First-principles data

Calculations on hydrogen interstitial (H_i) in a-In-Hf-Zn-O with In:Hf:Zn = 3:1:2 with HSE06 + transition-state theory with r2SCAN prefactors (remark: a learned potential made the glass; the activation energy is too high, to judge by measurements on In-Ga-Zn oxides) yield a sample-to-sample σ of the diffusion activation energy E_a(D), charge +1, temperature range 100–400 °C of 0.20 eV.
Calculations on interstitial hydrogen in amorphous gallium zinc oxide (Ga:Zn = 1:2) with DD-PBE0 + transition-state theory with r2SCAN prefactors (remark: a learned potential made the glass; the activation energy is too high, to judge by measurements) yield a sample-to-sample σ of the diffusion activation energy E_a(D), charge +1, temperature range 100–400 °C of 0.15 eV.